| Compound | Space group | Functional | V-3d N(E$_F$) per eV per V atom | Sn-5s N(E$_F$) per eV per Sn atom | Sn-5p N(E$_F$) per eV per Sn atom | Si-3p N(E$_F$) per eV per Si atom |
|---|---|---|---|---|---|---|
| V6SnSi | Pm-3 | DFT (r2SCAN) | 1.23 | 0.015 | 0.21 | 0.16 |